Simulation summary

tetragonal Zr7RhCdIn (space group P4/mmm, #123); PBEsol; modulus of rigidity: 48 GPa; Young's modulus: 125 GPa
hexagonal Ac2TeS2 (space group P63/mmc, #194); r2SCAN+rVV10; modulus of rigidity: 21 GPa; Young's modulus: 56 GPa
tetragonal Zr3Al (space group I4/mmm, #139); r²SCAN; modulus of rigidity: 50 GPa; Young's modulus: 129 GPa [observed: Zr3Al (L1_2, Pm-3m): Young's modulus 135 GPa]
triclinic UO2(SO4) (space group P-1, #2); r2SCAN+rVV10; modulus of rigidity: 20 GPa; Young's modulus: 47 GPa
orthorhombic Bi2OS2 (space group Pnma, #62); r2SCAN+D4; modulus of rigidity: 14 GPa; Young's modulus: 37 GPa
trigonal Ta6Au5C4 (space group P3m1, #156); r²SCAN; modulus of rigidity: 95 GPa; Young's modulus: 249 GPa
rhombohedral SrLa3Al8 (space group R3m, #160); r²SCAN; modulus of rigidity: 47 GPa; Young's modulus: 115 GPa
rhombohedral Ca3MnN3 (space group R-3c, #167); r²SCAN; modulus of rigidity: 50 GPa; Young's modulus: 125 GPa